Simulation summary

Q: What does PBEsol ΔSCF on r2SCAN+rVV10 geometries give for an O atom (in C7H12NOZr; bonded to H and Zr; accepting an H bond from O, donating an H bond to O) of the adsorbed product of the step O-Zr(C5H5)(NMe2)2* + H2O → O-Zr(C5H5)(NMe2)(OH)* + HNMe2 (earlier: ZrCp(NMe2)3 binds at O-H and loses NMe2 as HNMe2) on (101) surface of α-cristobalite SiO<sub>2</sub> with a single-silanol density of 4.9 nm⁻² (adsorbate coverage of 0.61 per nm²) (remark: its lab check passed, but had no case like this; the product may have lower forms)?
A: The O 1s binding energy (referenced to the vacuum level of the adsorbate-free surface, calibrated to one measured line) is 537.16 eV and the O 1s core-level shift with respect to the substrate line is -0.78 eV.